Calculated properties

IrPd3 in I4/mmm, V_{Ir}^×, supercell of 32 atoms / HSE / DOS near EF (about ±0.4 eV) 0.870 states/eV per atom
LaPdZn in Pnma / PET-MAD-S 1.6 (machine-learned potential) / enthalpy of formation -0.73 eV per atom
BeSiAs2 in Pmn2_1 / HSE / calculated Eg 1.00 eV
IrPt8(110) surface in I4/mmm, film thickness 11.7 Å / vdW-DF2 / work function 5.62 eV
SbSe2 in R-3m, sheet, 2 layers / r²SCAN+D3(BJ) / cleaving energy 0.37 J/m^2
Nb2IrRh in P4/mmm, neutral H interstitial, 32-atom cell, from the pure elements / r²SCAN+D3(BJ)+SOC (remark: doubtful: it includes the strain energy of another functional's geometry) / E_f -0.09 eV
Cu2CdSnS2Se2 in Fmm2, As substituting for Se, 1 in 8 / PET-OMat-S (machine-learned potential) / ΔE_sub 1.00 eV
Sr4Mg3 in Cmmm, Zn substituting for Mg, 1 in 12 / r²SCAN+rVV10 / DOS near EF (about ±0.4 eV) 1.015 states/eV per atom